Relaxed structures from a DFT study of these cases:
- a Si vacancy with added H near the interface of Si4O5N2 on Si(001)
- a Si vacancy near the interface of Si4O5N2 on Si(001)

They can include metastable forms and reference structures, such as a clean host or a free molecule. Learned potentials proposed many of the starting structures, and made any amorphous part.

A periodic cell (H7N22O54Si153, charge -2, net moment 1 μB), relaxed in r2SCAN:
236
Lattice="11.5491 0 0 0 11.5491 0 -0.5436 -0.5228 28.8671" pbc="T T T"
O 10.907 7.302 0.158
O 3.288 11.332 0.308
O 0.385 11.362 0.291
Si 10.289 11.429 0.496
Si 2.19 3.562 0.645
Si 9.296 3.848 0.576
O 5.126 6.032 0.587
Si 4.555 7.545 0.649
Si 4.931 11.255 0.622
Si 5.193 3.288 0.83
Si 9.462 7.458 1.004
Si 2.255 7.608 1.015
Si 1.834 11.364 1.118
Si 9.544 1.796 1.816
O 5.537 8.085 1.831
Si 5.451 5.248 2.038
Si 1.773 5.537 2.01
Si 9.534 9.594 1.961
Si 5.465 1.46 2.136
Si 1.818 1.839 2.232
Si 9.358 5.528 2.229
Si 5.512 9.674 2.291
Si 1.799 9.442 2.385
Si 7.559 1.735 3.269
Si 11.333 1.875 3.421
Si 7.366 5.624 3.416
Si 11.384 5.576 3.428
Si 7.593 9.67 3.396
Si 3.623 5.575 3.502
Si 11.317 9.477 3.522
Si 3.674 1.739 3.636
Si 3.668 9.585 3.749
Si 7.459 3.67 4.735
Si 7.468 7.627 4.712
Si 11.332 -0.081 4.803
Si 7.553 -0.047 4.831
Si 11.327 7.517 4.819
Si 3.662 3.706 4.918
Si 11.345 3.726 4.867
Si 3.669 7.527 4.879
Si 3.614 -0.081 5.066
Si 9.376 7.553 6.145
Si 5.629 -0.094 6.245
Si 9.439 -0.081 6.216
Si 1.711 3.711 6.248
Si 5.604 3.706 6.219
Si 9.371 3.73 6.164
Si 1.706 7.558 6.197
Si 5.608 7.579 6.195
Si 1.639 -0.089 6.274
Si 9.399 9.495 7.529
Si 1.685 1.815 7.631
Si 5.583 1.813 7.607
Si 9.408 1.834 7.582
Si 1.709 5.657 7.595
Si 5.606 5.652 7.571
Si 9.365 5.654 7.553
Si 1.677 9.496 7.554
Si 5.576 9.503 7.569
Si 3.64 1.791 8.945
Si 3.659 5.687 8.946
Si 11.304 5.657 8.927
Si 3.613 9.524 8.901
Si 7.49 9.504 8.937
Si 11.315 9.503 8.914
Si 7.489 1.822 8.963
Si 11.315 1.811 8.971
Si 7.481 5.687 8.98
Si 3.613 -0.13 10.306
Si 7.449 -0.114 10.303
Si 11.339 -0.135 10.312
Si 3.658 3.727 10.281
Si 7.501 3.748 10.318
Si 11.348 3.731 10.312
Si 3.603 7.638 10.311
Si 11.313 7.599 10.279
Si 7.399 7.619 10.355
Si 9.381 -0.125 11.632
Si 9.383 7.631 11.623
Si 5.524 -0.137 11.685
Si 1.746 3.694 11.663
Si 9.432 3.705 11.671
Si 5.568 3.784 11.664
Si 1.661 7.651 11.678
Si 1.711 11.333 11.702
Si 5.458 7.846 11.762
Si 9.488 5.682 12.925
Si 5.475 5.8 12.901
Si 1.761 1.748 13.033
Si 5.569 1.808 12.977
Si 9.438 1.761 13.039
Si 1.73 5.651 12.965
Si 9.272 9.539 13.018
Si 1.881 9.479 13.161
Si 5.251 9.766 13.375
Si 7.481 5.821 14.074
Si 11.279 9.507 14.171
Si -0.164 5.548 14.35
Si -0.17 1.701 14.407
Si 7.48 1.734 14.366
Si 3.709 1.769 14.407
Si 3.621 5.703 14.382
Si 7.404 9.666 14.492
H 4.304 8.626 15.116
Si 7.335 3.869 15.276
Si -0.148 7.595 15.492
Si 3.923 -0.265 15.569
Si 7.489 7.593 15.628
Si -0.125 -0.281 15.743
Si 3.664 3.753 15.699
Si -0.286 3.603 15.789
Si 3.785 7.487 15.939
Si 7.651 -0.017 16.038
Si 9.075 3.878 16.733
Si 5.641 4.41 16.813
Si 9.497 7.143 16.761
Si 1.721 8.316 16.752
Si 1.911 10.745 16.811
H 1.804 1.769 16.985
Si 1.76 3.264 16.971
Si 5.778 6.749 16.999
Si 5.587 -0.047 17.244
Si 9.732 -0.069 17.411
N 9.324 5.458 17.378
O 8.333 2.788 17.789
O 5.391 10.092 18.169
O 1.376 7.769 18.284
N 5.691 1.311 18.434
O 6.049 3.917 18.368
N 9.816 7.634 18.422
O 9.518 10.229 18.448
O 10.246 1.104 18.485
Si 6.93 2.572 18.6
O 2.004 3.699 18.55
O 6.289 6.916 18.56
Si 9.745 6.003 18.919
Si 1.887 -0.167 19.208
Si 9.425 8.937 19.413
O 11.151 5.404 19.458
Si 4.464 9.909 19.505
N 3.587 -0.139 19.577
O 3.453 8.629 19.566
Si 1.844 8.32 19.718
Si 4.572 1.272 19.772
N 1.093 1.407 19.802
Si 7.182 7.039 19.895
Si 10.915 1.284 19.958
Si 1.952 2.968 20.001
N 7.837 8.645 20.002
O 7.449 2.291 20.105
N 8.53 5.906 20.113
N 1.236 9.942 20.079
N 3.505 2.469 20.574
O 1.402 7.039 20.709
O 7.601 -0.335 20.809
Si 0.481 5.642 20.798
O 10.391 9.024 20.775
O 5.441 9.686 20.783
O 10.653 -0.017 20.876
O 10.224 2.467 20.857
O 1.338 4.216 20.962
H 6.218 6.83 20.978
Si 7.041 9.716 21.046
Si 7.086 1.153 21.219
Si -0.063 10.184 21.167
N 5.405 1.12 21.34
Si 9.054 5.612 21.709
N 10.785 5.833 22.027
H 2.95 0.45 22.087
Si 3.909 1.558 22.056
Si 9.314 2.632 22.214
O 8.678 4.115 22.197
O 8.057 1.616 22.434
O 8.134 6.641 22.575
O 7.329 9.23 22.586
O 0.536 10.384 22.682
Si 7.249 7.779 23.298
O 5.658 7.394 23.367
O 10.23 2.415 23.527
O 3.961 2.021 23.629
H 1.317 4.763 23.724
Si 10.976 6.143 23.708
O 10.805 7.732 24.06
Si 1.017 10.885 24.166
H 7.086 4.369 24.335
N 0.875 5.454 24.317
O 3.237 8.071 24.332
O 2.528 -0.082 24.378
O 9.673 5.517 24.473
O 0.081 0.549 24.674
Si 4.721 7.497 24.682
Si 3.594 1.034 24.905
Si 10.498 1.665 24.928
N 7.846 7.735 24.91
N 0.886 9.47 25.12
N 7.122 4.939 25.168
Si 8.4 6.074 25.312
Si 10.911 8.744 25.329
O 4.926 0.268 25.42
O 4.611 6.014 25.372
O 9.796 9.908 25.424
Si 2.206 8.492 25.537
O 9.208 0.916 25.567
N 5.386 8.611 25.812
O 10.968 2.796 25.974
Si 1.356 5.545 25.97
Si 7.068 8.824 26.018
N 7.277 10.548 26.015
O 3.042 1.952 26.12
Si 5.745 5.133 26.166
O 1.824 7.072 26.224
Si 8.906 11.016 26.227
O 2.486 4.468 26.394
O 2.971 9.38 26.638
Si 5.938 -0.087 26.655
O 10.885 7.907 26.708
N 5.104 3.664 26.792
N 8.874 6.149 26.942
Si 3.409 3.282 27.012
N 0.009 5.256 27.011
Si 4.461 9.097 27.166
O 6.493 1.291 27.307
Si -0.399 3.616 27.348
O 6.299 6.028 27.414
Si 10.461 6.51 27.425
O 7.461 8.378 27.537
O 9.227 11.028 27.82
Si 6.082 2.748 27.935
Si 7.631 6.794 27.945
N 5.1 10.534 27.878
O 0.731 2.825 28.176
O 4.372 7.88 28.206
O 9.902 3.606 28.343
O 7.442 3.444 28.459
H 1.195 7.342 28.528
N 3.19 2.985 28.724

A periodic cell (H7N22O54Si153, charge +1), relaxed in HSE06:
236
Lattice="11.5491 0 0 0 11.5491 0 -0.5436 -0.5228 28.8671" pbc="T T T"
O 10.919 7.293 0.167
O 0.386 11.381 0.338
O 3.293 11.35 0.349
Si 10.295 11.437 0.524
Si 9.301 3.846 0.576
O 5.135 6.047 0.62
Si 4.934 11.263 0.628
Si 2.196 3.576 0.665
Si 4.564 7.558 0.681
Si 5.179 3.3 0.833
Si 9.476 7.461 0.998
Si 2.262 7.61 1.04
Si 1.839 11.378 1.145
Si 9.558 1.809 1.839
O 5.529 8.09 1.881
Si 1.79 5.545 2.041
Si 9.548 9.594 1.969
Si 5.471 1.475 2.147
Si 5.454 5.253 2.053
Si 9.374 5.533 2.23
Si 1.832 1.857 2.259
Si 5.518 9.686 2.301
Si 1.806 9.448 2.399
Si 7.57 1.75 3.275
Si 11.341 1.897 3.44
Si 7.382 5.629 3.42
Si 11.391 5.587 3.44
Si 7.607 9.679 3.392
Si 3.637 5.589 3.524
Si 11.323 9.487 3.531
Si 3.691 1.755 3.651
Si 3.675 9.6 3.756
Si 7.476 3.683 4.745
Si 7.48 7.639 4.705
Si 11.34 -0.068 4.801
Si 7.564 -0.038 4.823
Si 11.336 7.529 4.822
Si 3.683 3.72 4.934
Si 11.353 3.747 4.891
Si 3.683 7.546 4.884
Si 3.623 -0.069 5.069
Si 9.382 7.572 6.141
Si 5.642 -0.088 6.23
Si 9.449 -0.067 6.207
Si 5.628 3.715 6.232
Si 9.377 3.755 6.191
Si 1.716 7.57 6.19
Si 5.625 7.592 6.19
Si 1.645 -0.073 6.265
Si 1.728 3.728 6.256
Si 1.687 9.512 7.534
Si 9.401 9.513 7.52
Si 1.702 1.822 7.623
Si 5.608 1.805 7.598
Si 9.415 1.835 7.581
Si 1.726 5.68 7.594
Si 5.626 5.674 7.567
Si 9.361 5.699 7.575
Si 5.598 9.518 7.557
Si 3.663 1.808 8.922
Si 3.682 5.691 8.933
Si 11.32 5.657 8.921
Si 3.625 9.54 8.867
Si 7.499 9.535 8.939
Si 11.329 9.519 8.891
Si 7.503 1.815 8.964
Si 11.334 1.835 8.953
Si 7.473 5.731 9.009
Si 3.664 -0.122 10.268
Si 7.492 -0.113 10.334
Si 11.307 -0.126 10.281
Si 3.673 3.733 10.262
Si 11.35 3.738 10.306
Si 7.502 3.754 10.276
Si 11.281 7.623 10.251
Si 3.642 7.666 10.275
Si 7.401 7.693 10.393
Si 1.743 -0.064 11.624
Si 1.759 3.698 11.629
Si 9.412 3.679 11.622
Si 5.587 3.816 11.619
Si 1.698 7.518 11.603
Si 9.397 7.633 11.645
Si 9.424 -0.128 11.693
Si 5.541 -0.047 11.689
Si 5.427 7.875 11.807
Si 1.372 9.501 12.764
Si 9.442 5.639 12.856
Si 5.493 5.807 12.873
Si 5.582 1.893 12.98
Si 1.727 5.599 12.991
Si 1.75 1.803 13.062
Si 9.439 1.788 13.051
Si 9.369 9.512 13.074
Si 5.408 9.877 13.398
Si 7.478 5.814 14.056
Si -0.247 5.426 14.249
Si 3.671 5.674 14.334
Si -0.181 1.705 14.422
Si 7.486 1.741 14.371
Si 3.715 1.816 14.392
Si -0.222 9.409 14.451
Si 7.501 9.666 14.581
Si 7.321 3.874 15.27
Si 4.001 -0.262 15.48
Si -0.13 7.326 15.545
H 3.628 8.711 15.549
Si 7.496 7.558 15.626
Si 3.604 3.784 15.741
Si -0.108 -0.223 15.802
Si -0.286 3.587 15.823
Si 7.703 0.009 16.065
Si 3.707 7.31 16.054
Si 9.055 3.852 16.734
H 2.147 1.436 16.842
Si 5.625 4.399 16.799
Si 9.47 7.062 16.788
Si 1.964 -0.061 16.861
Si 5.795 6.731 17.012
Si 1.635 6.77 16.988
Si 1.675 4.299 17.052
Si 5.647 -0.091 17.26
N 9.296 5.407 17.419
Si 9.743 -0.064 17.473
O 8.294 2.718 17.719
O 5.365 10.067 18.134
O 6.035 3.882 18.331
O 1.337 7.76 18.261
N 5.653 1.286 18.379
N 9.787 7.604 18.41
O 9.518 10.196 18.428
O 10.251 1.101 18.523
O 1.99 3.618 18.509
Si 6.908 2.535 18.568
O 6.311 6.907 18.552
Si 9.725 5.983 18.957
Si 1.894 -0.136 19.283
Si 9.422 8.913 19.416
O 11.156 5.421 19.463
O 3.435 8.617 19.501
Si 4.454 9.886 19.497
N 3.595 -0.159 19.575
Si 1.833 8.313 19.69
Si 4.561 1.265 19.765
N 1.084 1.402 19.852
Si 7.181 7.033 19.917
Si 10.909 1.273 20.015
Si 1.945 2.967 19.995
N 7.838 8.638 20.004
N 1.224 9.94 20.024
O 7.439 2.243 20.053
N 8.521 5.901 20.141
N 3.501 2.461 20.542
O 1.406 7.043 20.694
O 10.418 8.995 20.742
O 5.441 9.656 20.75
O 7.583 -0.348 20.804
Si 0.474 5.652 20.823
O 10.646 -0.054 20.88
O 10.213 2.446 20.897
O 1.338 4.226 20.931
H 6.186 6.83 20.971
Si 7.035 9.703 21.057
Si 7.08 1.143 21.208
Si -0.052 10.159 21.166
N 5.399 1.125 21.306
Si 9.046 5.617 21.748
N 10.782 5.845 22.038
H 2.953 0.455 22.068
Si 3.912 1.562 22.052
O 8.673 4.115 22.201
Si 9.296 2.632 22.252
O 8.03 1.624 22.418
O 8.11 6.657 22.569
O 7.312 9.226 22.587
O 0.586 10.354 22.651
Si 7.23 7.782 23.32
O 5.643 7.405 23.378
O 3.978 2.014 23.616
O 10.19 2.416 23.567
Si 10.973 6.155 23.73
H 1.254 4.707 23.764
O 10.806 7.737 24.083
Si 1.029 10.875 24.154
N 0.866 5.453 24.325
O 3.238 8.075 24.35
O 2.526 -0.064 24.362
H 7.087 4.357 24.368
O 9.649 5.531 24.454
O 0.062 0.528 24.614
Si 4.718 7.501 24.703
Si 3.601 1.036 24.904
Si 10.505 1.646 24.948
N 7.833 7.741 24.922
N 0.892 9.472 25.118
N 7.121 4.947 25.186
Si 8.393 6.084 25.321
O 4.925 0.264 25.424
O 4.618 6.022 25.393
Si 10.919 8.747 25.355
O 9.796 9.897 25.471
O 9.228 0.905 25.612
Si 2.206 8.487 25.55
N 5.382 8.616 25.835
O 11.02 2.761 25.988
Si 1.352 5.541 25.977
Si 7.063 8.83 26.038
N 7.277 10.553 26.041
O 3.058 1.963 26.112
Si 5.749 5.144 26.185
O 1.817 7.066 26.227
Si 8.908 11.009 26.266
O 2.479 4.464 26.401
Si 5.932 -0.082 26.664
O 10.909 7.902 26.727
O 2.962 9.364 26.665
N 5.105 3.676 26.812
N 8.882 6.163 26.944
Si 3.411 3.289 27.013
N 0.005 5.244 27.017
Si 4.457 9.101 27.185
O 6.476 1.297 27.32
Si -0.401 3.605 27.353
O 6.309 6.028 27.437
Si 10.47 6.507 27.431
O 7.462 8.381 27.552
Si 6.073 2.751 27.944
Si 7.64 6.801 27.944
N 5.09 10.545 27.891
O 9.221 11.025 27.861
O 0.703 2.837 28.235
O 9.87 3.584 28.309
O 4.382 7.91 28.256
O 7.418 3.433 28.518
H 1.201 7.324 28.551
N 3.182 2.996 28.731

A periodic cell (H7N22O54Si153, net moment 1 μB), relaxed in HSE06:
236
Lattice="11.5491 0 0 0 11.5491 0 -0.5436 -0.5228 28.8671" pbc="T T T"
O 10.913 7.293 0.164
O 3.285 11.345 0.344
O 0.381 11.379 0.335
Si 10.289 11.436 0.527
Si 9.298 3.843 0.578
O 5.127 6.045 0.617
Si 4.926 11.261 0.629
Si 2.192 3.575 0.667
Si 4.558 7.556 0.68
Si 5.175 3.299 0.836
Si 9.472 7.461 1.001
Si 2.258 7.609 1.046
Si 1.833 11.377 1.145
Si 9.553 1.807 1.842
O 5.531 8.092 1.87
Si 1.785 5.543 2.045
Si 9.542 9.593 1.974
Si 5.463 1.472 2.147
Si 5.449 5.254 2.054
Si 9.369 5.532 2.231
Si 1.826 1.855 2.259
Si 5.512 9.684 2.303
Si 1.8 9.448 2.402
Si 7.561 1.746 3.277
Si 11.336 1.894 3.445
Si 7.375 5.629 3.421
Si 11.386 5.585 3.445
Si 7.599 9.677 3.397
Si 3.633 5.587 3.529
Si 11.318 9.486 3.537
Si 3.685 1.752 3.654
Si 3.67 9.597 3.759
Si 7.465 3.681 4.744
Si 7.474 7.637 4.711
Si 11.335 -0.07 4.809
Si 7.558 -0.04 4.829
Si 11.33 7.528 4.829
Si 3.677 3.717 4.939
Si 11.345 3.745 4.896
Si 3.676 7.543 4.891
Si 3.617 -0.071 5.074
Si 9.375 7.571 6.149
Si 5.636 -0.09 6.238
Si 9.441 -0.07 6.215
Si 5.622 3.714 6.238
Si 9.361 3.752 6.189
Si 1.711 7.571 6.2
Si 5.619 7.592 6.198
Si 1.641 -0.077 6.274
Si 1.722 3.727 6.261
Si 1.68 9.51 7.55
Si 9.399 9.511 7.532
Si 1.693 1.822 7.63
Si 5.6 1.805 7.606
Si 9.406 1.839 7.583
Si 1.716 5.677 7.602
Si 5.617 5.673 7.576
Si 9.351 5.691 7.574
Si 5.588 9.517 7.569
Si 3.655 1.802 8.93
Si 3.674 5.697 8.944
Si 11.305 5.661 8.922
Si 3.619 9.54 8.887
Si 7.493 9.534 8.946
Si 11.321 9.516 8.907
Si 7.497 1.811 8.972
Si 11.319 1.827 8.957
Si 7.467 5.734 9.016
Si 3.64 -0.118 10.29
Si 7.489 -0.117 10.348
Si 11.324 -0.119 10.291
Si 3.665 3.732 10.265
Si 11.348 3.736 10.302
Si 7.501 3.753 10.282
Si 11.294 7.609 10.26
Si 3.617 7.663 10.299
Si 7.397 7.697 10.407
Si 1.718 -0.118 11.644
Si 1.754 3.695 11.636
Si 9.414 3.68 11.626
Si 5.583 3.818 11.621
Si 1.669 7.565 11.626
Si 9.401 7.643 11.646
Si 5.53 -0.052 11.696
Si 9.43 -0.136 11.693
Si 5.414 7.887 11.819
Si 9.447 5.646 12.854
Si 5.494 5.812 12.874
Si 1.65 9.494 12.947
Si 1.755 1.78 13.043
Si 9.447 1.782 13.049
Si 5.583 1.893 12.981
Si 1.728 5.616 12.97
Si 9.391 9.513 13.092
Si 5.395 9.892 13.431
Si 7.481 5.815 14.054
Si -0.238 5.436 14.247
Si 3.666 5.674 14.328
Si -0.169 1.697 14.421
Si 7.492 1.741 14.368
Si 3.712 1.811 14.388
Si -0.184 9.415 14.397
Si 7.509 9.672 14.565
Si 7.325 3.873 15.266
Si 4.024 -0.276 15.464
Si -0.127 7.349 15.53
H 3.643 8.711 15.544
Si 7.499 7.565 15.621
Si 3.607 3.781 15.733
Si -0.099 -0.245 15.792
Si -0.28 3.588 15.809
Si 3.712 7.31 16.047
Si 7.713 0.007 16.062
Si 9.063 3.854 16.726
Si 1.977 -0.064 16.84
H 2.169 1.433 16.843
Si 5.628 4.4 16.792
Si 9.48 7.066 16.773
Si 1.678 4.303 17.039
Si 5.798 6.732 17.002
Si 1.634 6.774 16.971
Si 5.652 -0.086 17.247
N 9.301 5.41 17.413
Si 9.757 -0.063 17.458
O 8.304 2.728 17.725
O 5.374 10.073 18.136
O 6.037 3.885 18.33
O 1.342 7.753 18.259
N 5.662 1.289 18.38
N 9.789 7.608 18.405
O 9.524 10.206 18.432
O 10.254 1.102 18.521
O 1.991 3.629 18.506
O 6.31 6.908 18.549
Si 6.914 2.541 18.563
Si 9.727 5.988 18.946
Si 1.898 -0.134 19.261
Si 9.427 8.918 19.407
O 11.154 5.424 19.462
O 3.44 8.62 19.503
Si 4.459 9.891 19.491
N 3.598 -0.156 19.576
Si 1.837 8.314 19.68
Si 4.566 1.267 19.757
N 1.089 1.406 19.846
Si 7.184 7.037 19.905
Si 10.915 1.274 20.006
Si 1.947 2.971 19.985
N 7.842 8.642 20
N 1.228 9.942 20.016
O 7.44 2.251 20.054
N 8.524 5.905 20.135
N 3.503 2.465 20.538
O 1.408 7.047 20.694
O 10.42 8.999 20.739
O 5.443 9.659 20.749
O 7.586 -0.345 20.807
Si 0.477 5.656 20.816
O 10.655 -0.047 20.882
O 10.218 2.447 20.895
O 1.34 4.228 20.93
H 6.197 6.836 20.969
Si 7.037 9.705 21.049
Si 7.08 1.147 21.203
Si -0.047 10.161 21.154
N 5.4 1.127 21.305
Si 9.048 5.619 21.738
Si 3.91 1.564 22.042
N 10.784 5.846 22.035
H 2.95 0.458 22.064
Si 9.298 2.633 22.244
O 8.677 4.117 22.197
O 8.03 1.627 22.416
O 8.113 6.652 22.572
O 7.311 9.224 22.582
O 0.589 10.35 22.646
Si 7.23 7.78 23.313
O 5.643 7.401 23.376
O 3.975 2.013 23.61
O 10.187 2.416 23.565
Si 10.97 6.154 23.726
H 1.266 4.723 23.751
O 10.802 7.736 24.081
Si 1.027 10.873 24.146
N 0.864 5.453 24.323
O 3.236 8.069 24.347
O 2.523 -0.064 24.361
H 7.085 4.36 24.362
O 9.651 5.529 24.457
O 0.058 0.524 24.611
Si 4.717 7.498 24.7
Si 3.599 1.037 24.898
Si 10.502 1.644 24.944
N 7.829 7.741 24.918
N 0.89 9.47 25.114
N 7.12 4.946 25.183
Si 8.391 6.084 25.317
O 4.921 0.264 25.422
O 4.617 6.02 25.39
Si 10.916 8.746 25.352
Si 2.203 8.485 25.546
O 9.792 9.896 25.472
O 9.226 0.902 25.61
N 5.378 8.614 25.831
O 11.018 2.757 25.987
Si 1.348 5.54 25.976
Si 7.059 8.829 26.034
N 7.273 10.552 26.039
O 3.056 1.965 26.108
Si 5.747 5.141 26.184
O 1.815 7.065 26.225
Si 8.904 11.008 26.266
O 2.477 4.464 26.398
Si 5.926 -0.084 26.663
O 10.908 7.901 26.724
O 2.959 9.364 26.658
N 5.103 3.675 26.81
N 8.879 6.164 26.941
Si 3.408 3.288 27.013
N 0 5.242 27.013
Si 4.452 9.098 27.183
O 6.469 1.295 27.318
Si -0.405 3.602 27.352
O 6.308 6.027 27.434
Si 10.466 6.507 27.43
O 7.458 8.38 27.547
Si 6.068 2.749 27.948
Si 7.638 6.8 27.945
N 5.084 10.542 27.89
O 9.216 11.024 27.861
O 0.702 2.838 28.232
O 4.373 7.902 28.248
O 9.866 3.582 28.306
O 7.416 3.429 28.514
H 1.2 7.32 28.554
N 3.178 2.994 28.729

A periodic cell (H7N22O54Si153, charge -1), relaxed in HSE06:
236
Lattice="11.5491 0 0 0 11.5491 0 -0.5436 -0.5228 28.8671" pbc="T T T"
O 10.909 7.292 0.16
O 3.279 11.341 0.34
O 0.376 11.375 0.332
Si 10.284 11.434 0.528
Si 9.295 3.841 0.579
O 5.121 6.043 0.615
Si 4.92 11.259 0.632
Si 2.188 3.573 0.668
Si 4.552 7.554 0.679
Si 5.171 3.298 0.839
Si 9.468 7.459 1.002
Si 2.253 7.606 1.05
Si 1.828 11.373 1.147
Si 9.547 1.804 1.844
O 5.532 8.092 1.861
Si 1.778 5.539 2.05
Si 9.536 9.592 1.977
Si 5.456 1.47 2.147
Si 5.443 5.253 2.056
Si 9.363 5.53 2.231
Si 1.82 1.852 2.26
Si 5.506 9.682 2.306
Si 1.793 9.447 2.406
Si 7.554 1.742 3.28
Si 11.33 1.89 3.449
Si 7.368 5.625 3.423
Si 7.592 9.674 3.402
Si 3.628 5.582 3.532
Si 11.377 5.581 3.45
Si 11.311 9.483 3.541
Si 3.678 1.748 3.658
Si 3.664 9.592 3.763
Si 7.455 3.676 4.748
Si 7.465 7.632 4.716
Si 11.326 -0.074 4.816
Si 7.549 -0.043 4.834
Si 11.321 7.524 4.836
Si 3.668 3.712 4.945
Si 11.333 3.74 4.901
Si 3.668 7.538 4.897
Si 3.609 -0.076 5.078
Si 5.627 -0.095 6.245
Si 9.431 -0.075 6.222
Si 5.614 3.709 6.245
Si 9.348 3.744 6.196
Si 1.702 7.567 6.207
Si 5.61 7.587 6.206
Si 9.365 7.566 6.156
Si 1.633 -0.083 6.28
Si 1.712 3.722 6.265
Si 9.387 9.506 7.539
Si 1.68 1.818 7.634
Si 5.588 1.799 7.615
Si 9.394 1.831 7.596
Si 1.706 5.671 7.609
Si 5.607 5.668 7.585
Si 9.343 5.682 7.58
Si 1.67 9.505 7.56
Si 5.574 9.512 7.578
Si 3.641 1.794 8.937
Si 11.295 5.66 8.931
Si 3.609 9.535 8.9
Si 11.305 9.509 8.914
Si 7.482 1.797 8.987
Si 11.309 1.814 8.967
Si 3.662 5.697 8.953
Si 7.459 5.73 9.024
Si 7.479 9.526 8.955
Si 3.599 -0.119 10.303
Si 11.324 -0.128 10.303
Si 3.653 3.727 10.268
Si 7.495 3.746 10.289
Si 11.345 3.729 10.304
Si 11.295 7.603 10.271
Si 3.585 7.656 10.315
Si 7.463 -0.133 10.372
Si 7.381 7.69 10.42
Si 1.747 3.686 11.648
Si 9.412 3.675 11.632
Si 5.573 3.812 11.625
Si 9.393 7.646 11.646
Si 1.692 -0.208 11.678
Si 9.42 -0.152 11.693
Si 5.489 -0.071 11.711
Si 1.642 7.637 11.661
Si 5.392 7.895 11.827
Si 1.722 5.638 12.946
Si 9.448 5.647 12.854
Si 5.489 5.812 12.87
Si 1.754 1.742 13.022
Si 9.45 1.769 13.049
Si 5.574 1.883 12.982
Si 1.973 9.477 13.097
Si 9.42 9.507 13.109
Si 5.297 9.89 13.471
Si 7.479 5.814 14.052
Si -0.23 5.441 14.245
Si 3.657 5.683 14.319
Si -0.079 9.415 14.306
Si -0.159 1.684 14.419
Si 7.491 1.735 14.364
Si 3.704 1.802 14.389
Si 7.489 9.676 14.534
Si 7.329 3.869 15.263
Si -0.117 7.377 15.504
Si 4.058 11.268 15.473
Si 7.501 7.576 15.611
H 3.667 8.731 15.571
Si 3.607 3.783 15.72
Si -0.08 -0.28 15.767
Si -0.274 3.584 15.798
Si 3.72 7.317 16.041
Si 7.72 -0.002 16.055
Si 9.073 3.859 16.719
Si 1.993 -0.061 16.822
H 2.175 1.437 16.846
Si 5.629 4.402 16.785
Si 9.492 7.079 16.75
Si 1.682 4.31 17.028
Si 5.802 6.733 16.991
Si 1.635 6.781 16.951
Si 5.663 -0.067 17.247
Si 9.776 -0.065 17.433
N 9.311 5.42 17.399
O 8.317 2.748 17.741
O 5.393 10.089 18.146
O 6.04 3.896 18.331
O 1.35 7.752 18.254
N 5.68 1.301 18.397
N 9.793 7.618 18.393
O 9.532 10.219 18.432
O 10.271 1.102 18.506
O 1.998 3.645 18.505
O 6.313 6.911 18.545
Si 6.924 2.558 18.569
Si 9.732 5.998 18.929
Si 1.908 -0.126 19.24
Si 9.434 8.927 19.393
O 11.156 5.434 19.46
O 3.448 8.631 19.502
Si 4.468 9.903 19.487
N 3.605 -0.145 19.582
Si 1.845 8.321 19.668
Si 4.576 1.277 19.757
N 1.099 1.415 19.84
Si 7.191 7.046 19.892
Si 10.925 1.279 19.989
Si 1.954 2.98 19.977
N 7.849 8.651 19.994
N 1.236 9.948 20.007
O 7.446 2.272 20.068
N 8.532 5.915 20.126
N 3.509 2.475 20.541
O 1.414 7.056 20.692
O 10.425 9.006 20.732
O 7.589 -0.337 20.812
Si 0.484 5.665 20.807
O 5.446 9.665 20.753
O 10.666 -0.038 20.877
O 10.225 2.448 20.886
O 1.346 4.238 20.929
H 6.212 6.847 20.965
Si 7.042 9.711 21.042
Si -0.04 10.167 21.14
Si 7.083 1.157 21.203
N 5.404 1.136 21.314
Si 9.055 5.624 21.724
Si 3.911 1.571 22.039
N 10.789 5.853 22.031
H 2.95 0.466 22.065
Si 9.306 2.635 22.232
O 8.689 4.122 22.191
O 8.037 1.632 22.419
O 8.118 6.646 22.574
O 7.316 9.223 22.578
O 0.59 10.351 22.641
Si 7.234 7.78 23.304
O 5.645 7.401 23.374
O 3.972 2.018 23.612
O 10.193 2.417 23.559
H 1.29 4.753 23.735
Si 10.97 6.155 23.719
O 10.797 7.737 24.079
Si 1.025 10.872 24.138
N 0.863 5.455 24.322
O 3.236 8.065 24.344
O 2.521 -0.064 24.36
H 7.084 4.363 24.357
O 9.655 5.53 24.46
O 0.056 0.521 24.61
Si 4.719 7.497 24.697
Si 3.597 1.039 24.895
Si 10.5 1.644 24.938
N 7.828 7.741 24.913
N 0.889 9.469 25.109
N 7.121 4.944 25.181
Si 8.391 6.085 25.313
Si 10.915 8.745 25.349
O 4.917 0.263 25.421
O 4.619 6.018 25.386
Si 2.202 8.483 25.543
O 9.791 9.895 25.472
O 9.224 0.901 25.603
N 5.377 8.613 25.83
O 11.013 2.754 25.986
Si 1.346 5.539 25.974
Si 7.058 8.828 26.03
N 7.271 10.551 26.037
O 3.054 1.964 26.108
Si 5.748 5.139 26.182
O 1.815 7.064 26.225
Si 8.902 11.008 26.265
O 2.476 4.464 26.396
Si 5.921 -0.086 26.663
O 10.907 7.9 26.72
O 2.959 9.365 26.651
N 5.101 3.674 26.809
N 8.877 6.165 26.937
Si 3.406 3.287 27.014
N -0.003 5.241 27.009
Si 4.45 9.095 27.182
O 6.463 1.294 27.317
Si -0.408 3.601 27.351
O 6.307 6.026 27.432
Si 10.464 6.506 27.427
O 7.456 8.379 27.543
Si 6.064 2.747 27.95
Si 7.637 6.799 27.944
N 5.081 10.538 27.889
O 9.214 11.026 27.858
O 0.702 2.838 28.227
O 4.363 7.895 28.24
O 9.864 3.581 28.305
O 7.417 3.426 28.508
H 1.197 7.313 28.557
N 3.175 2.994 28.728
